[rev-vdW-DF2//r2SCAN+rVV10] rearranged OH-terminated amorphous InGaZnO4 with 6.9 OH/nm² replaced by F, removal of one surface atom as InF3(g), in-plane supercell area: 1.16 nm2 (remark: not checked against measurements; an upper bound; one patch of a glass that a learned potential made): removal energy at the easiest site found, with any ligands taken from the surface = 4.31 eV
[HSE06//r2SCAN+rVV10] clean AlN(10-10) surface after uptake of 13.0 Cl atoms/nm², removal of one surface atom as AlCl3(g), in-plane supercell area: 0.93 nm2 (remark: not checked against measurements; a rebuilt layer, which a real surface needn't reach; an upper bound): removal energy at the easiest site found, with any ligands taken from the surface = 0.49 eV
[r2SCAN+rVV10] rearranged form of bare C54-TiSi2(001), after adsorbing 15.3 Cl per nm², removal of one surface atom as TiCl3(g), 1.57 nm² cell (remark: not checked against measurements; a rebuilt layer, which a real surface needn't reach; an upper bound): removal energy at the easiest site found, with any ligands taken from the surface = 2.20 eV
[HSE06//r2SCAN+rVV10] Si0.5Ge0.5(100)(2×1) with one Cl per dimer atom, after Cl-to-F exchange of 6.5 Cl/nm², removal of one surface atom as GeF4(g), in-plane supercell area: 1.23 nm2 (remark: not checked against measurements; a rebuilt layer, which a real surface needn't reach; an upper bound; one random arrangement of the alloy): removal energy at the easiest site found, with any ligands taken from the surface = 5.82 eV
[r2SCAN+rVV10] initially adsorbate-free monoclinic ZrO2(-111) after uptake of 3.0 HF per nm², removal of one surface atom as H2O(g), in-plane supercell area: 1.33 nm2 (remark: not checked against measurements; a rebuilt layer, which a real surface needn't reach; an upper bound): removal energy at the easiest site found, with any ligands taken from the surface = 1.27 eV
[RPBE//r2SCAN+rVV10] F-substituted monolayer MoS2 with 11.5 S atoms per nm² replaced, removal of one surface atom as MoF6(g), in-plane supercell area: 1.40 nm2 (remark: not checked against measurements; an upper bound): removal energy at the easiest site found, with any ligands taken from the surface = 9.06 eV
[rev-vdW-DF2//r2SCAN+rVV10] Cu(111) surface carrying 9.1 adsorbed fluorine atoms per nm², with no termination before adsorption, removal of one surface atom as Cu(g), in-plane supercell area: 0.66 nm2 (remark: not checked against measurements; an upper bound): removal energy at the easiest site found, with any ligands taken from the surface = 3.80 eV
[RPBE//r2SCAN+rVV10] initially bare wurtzite ZnO(10-10) with 6.0 O/nm² each replaced by 2 Cl, removal of one surface atom as ZnCl2(g), in-plane supercell area: 1.34 nm2 (remark: not checked against measurements; an upper bound): removal energy at the easiest site found, with any ligands taken from the surface = 1.11 eV
[RPBE//r2SCAN+rVV10] F/O/Ru(0001) coadsorption system (23.8 F/nm² added to 1/4 ML of hcp-site O in a 2×2 pattern), removal of one surface atom as RuO2F2(g), in-plane supercell area: 1.01 nm2 (remark: not checked against measurements; a rebuilt layer, which a real surface needn't reach; an upper bound): removal energy at the easiest site found, with any ligands taken from the surface = 2.00 eV
[r2SCAN+rVV10] clean RuAl(110) surface after uptake of 8.0 O atoms/nm², removal of one surface atom as RuO4(g), in-plane supercell area: 1.00 nm2 (remark: not checked against measurements; a rebuilt layer, which a real surface needn't reach; an upper bound; r2SCAN+rVV10's magnetism here may be an artefact): removal energy at the easiest site found, with any ligands taken from the surface = 14.71 eV
[HSE06//r2SCAN+rVV10] initially clean bixbyite In2O3(111) with 3.4 O atoms per nm² each replaced by 2 F, removal of one surface atom as InF3(g), in-plane supercell area: 1.78 nm2 (remark: not checked against measurements; a rebuilt layer, which a real surface needn't reach; an upper bound): removal energy at the easiest site found, with any ligands taken from the surface = 4.99 eV
[r2SCAN+rVV10] HCl/α-Al2O3(0001) adsorption system (7.3 molecules nm⁻², initially clean surface), removal of one surface atom as H2O(g), in-plane supercell area: 1.37 nm2 (remark: not checked against measurements; a rebuilt layer, which a real surface needn't reach; an upper bound): removal energy at the easiest site found, with any ligands taken from the surface = 2.26 eV
[r2SCAN+rVV10] initially bare Ge(100), with buckled dimers (p(2×2)), after adsorbing 6.3 HCl per nm², removal of one surface atom as GeCl2(g), 1.28 nm² cell (remark: not checked against measurements; a rebuilt layer, which a real surface needn't reach; an upper bound): removal energy at the easiest site found, with any ligands taken from the surface = 1.05 eV
[RPBE//r2SCAN+rVV10] clean TiN(100) surface after uptake of 16.8 F atoms/nm², removal of one surface atom as TiF4(g), in-plane supercell area: 0.71 nm2 (remark: not checked against measurements; a rebuilt layer, which a real surface needn't reach; an upper bound; the slab may be too thin): removal energy at the easiest site found, with any ligands taken from the surface = 2.73 eV
[r2SCAN+rVV10] α-quartz SiO2(0001) with 9.7 geminal silanols per nm², after adsorbing 5.6 HF per nm², removal of one surface atom as SiF4(g), 1.44 nm² cell (remark: not checked against measurements; an upper bound): removal energy at the easiest site found, with any ligands taken from the surface = 3.51 eV
[RPBE//r2SCAN+rVV10] hydroxylated hexagonal La2O3(0001) (rearranged, surface OH) with 3.3 HF/nm² adsorbed, removal of one surface atom as H2O(g), in-plane supercell area: 1.20 nm2 (remark: not checked against measurements; a rebuilt layer, which a real surface needn't reach; an upper bound): removal energy at the easiest site found, with any ligands taken from the surface = 0.71 eV
[rev-vdW-DF2//r2SCAN+rVV10] Rh(100) surface carrying 3.5 adsorbed oxygen atoms per nm², with no termination before adsorption, removal of one surface atom as RhO2(g), in-plane supercell area: 1.15 nm2 (remark: not checked against measurements; an upper bound): removal energy at the easiest site found, with any ligands taken from the surface = 6.73 eV
[r2SCAN+rVV10] reconstructed bare β-Si3N4(0001) after substitution of F for N (4.0 N sites per nm², 3 F per site), removal of one surface atom as SiF4(g), in-plane supercell area: 1.50 nm2 (remark: not checked against measurements; a rebuilt layer, which a real surface needn't reach; an upper bound): removal energy at the easiest site found, with any ligands taken from the surface = 6.44 eV
[RPBE//r2SCAN+rVV10] surface formed by adsorbing 10.6 H per nm² on clean NiSi(010) (Miller indices in the Pnma cell whose shortest axis is b), removal of one surface atom as Ni(g), in-plane supercell area: 1.13 nm2 (remark: not checked against measurements; a rebuilt layer, which a real surface needn't reach; an upper bound; the starting surface has a lower form): removal energy at the easiest site found, with any ligands taken from the surface = 4.91 eV
[HSE06//r2SCAN+rVV10] Si(111), with one H on each top Si atom, after adsorbing 10.4 H per nm², removal of one surface atom as SiH2(g), 1.15 nm² cell (remark: not checked against measurements; a rebuilt layer, which a real surface needn't reach; an upper bound): removal energy at the easiest site found, with any ligands taken from the surface = 4.79 eV
[r2SCAN+rVV10] initially bare NiAl(110), after adsorbing 13.0 I per nm², removal of one surface atom as Ni(g), 0.92 nm² cell (remark: not checked against measurements; a rebuilt layer, which a real surface needn't reach; an upper bound): removal energy at the easiest site found, with any ligands taken from the surface = 3.72 eV
[rev-vdW-DF2//r2SCAN+rVV10] initially bare Mo(110), after adsorbing 10.7 Br per nm², removal of one surface atom as MoBr4(g), 0.84 nm² cell (remark: not checked against measurements; an upper bound): removal energy at the easiest site found, with any ligands taken from the surface = 2.98 eV
[HSE06//r2SCAN+rVV10] reconstructed bare β-Ga2O3(010) after substitution of Cl for O (7.3 O sites per nm², 2 Cl per site), removal of one surface atom as GaCl3(g), in-plane supercell area: 1.37 nm2 (remark: not checked against measurements; a rebuilt layer, which a real surface needn't reach; an upper bound): removal energy at the easiest site found, with any ligands taken from the surface = 0.61 eV
[RPBE//r2SCAN+rVV10] Al(100) surface carrying 18.9 adsorbed oxygen atoms per nm², with no termination before adsorption, removal of one surface atom as Al(g), in-plane supercell area: 1.27 nm2 (remark: not checked against measurements; a rebuilt layer, which a real surface needn't reach; an upper bound): removal energy at the easiest site found, with any ligands taken from the surface = 3.55 eV
[RPBE//r2SCAN+rVV10] aminated monoclinic HfO2(001), with 3.8 bridging NH2 and 3.8 bridging OH per nm², after adsorbing 5.7 HCl per nm², removal of one surface atom as H2O(g), 1.05 nm² cell (remark: not checked against measurements; a rebuilt layer, which a real surface needn't reach; an upper bound; the starting surface has a lower form): removal energy at the easiest site found, with any ligands taken from the surface = 1.07 eV
[rev-vdW-DF2//r2SCAN+rVV10] clean Au(100) surface, removal of one surface atom as Au(g), in-plane supercell area: 1.34 nm2 (remark: not checked against measurements; an upper bound): removal energy at the easiest site found, with any ligands taken from the surface = 3.81 eV
[HSE06//r2SCAN+rVV10] initially clean anatase TiO2(101) after substitution of 1.7 O atoms per nm², each by 2 F, removal of one surface atom as TiF4(g), in-plane supercell area: 1.16 nm2 (remark: not checked against measurements; an upper bound): removal energy at the easiest site found, with any ligands taken from the surface = 4.82 eV
[RPBE//r2SCAN+rVV10] HCl/Y2O3(111) (bixbyite phase, coverage 6.2 nm⁻², clean starting surface), removal of one surface atom as YCl3(g), in-plane supercell area: 1.94 nm2 (remark: not checked against measurements; a rebuilt layer, which a real surface needn't reach; an upper bound): removal energy at the easiest site found, with any ligands taken from the surface = 3.92 eV